tetragonal B3N2P (I-4m2), pressurized to 5 GPa; GFN1-xTB (tight binding); volume 8 A^3/atom
trigonal Zr2CN4 (P-3m1); HSE06+BSE; exciton binding energy (lowest direct state) 0.290 eV; index of refraction n at a wavelength of 589 nm accounting for electron-hole attraction 2.679
monoclinic PtAl7 (P2/m); EAM (force field); volume 16 A^3/atom
GaAlNP (Pmc21); mBJ; directional harmonic mean hole mass ⟨1/m_h*⟩⁻¹ 0.550 m_0
InB4P4Sb (I-4); PET-OMat-S (machine-learned potential); E_form -0.1 eV/atom
cubic SrHe2TiF6 (Fm-3m), constrained to the CaHe2TiF6 lattice; DFT (LDA); wavenumber of the lowest-lying optical phonon at the Brillouin zone centre (negative if imaginary) -114.1 1/cm; mean high-frequency relative permittivity 2.255; directionally averaged long-wavelength refractive index 1.502; Δn (n_e − n_o) 0.000
tetragonal MgAgSn2 (P4/mmm); PET-OMAD-S (machine-learned potential); wavenumber of the lowest-lying optical phonon at the Brillouin zone centre (negative if imaginary) 33.59 1/cm
rhombohedral MgCd4S3Te2 (R3m); DFT-PBEsol; volume 28 A^3/atom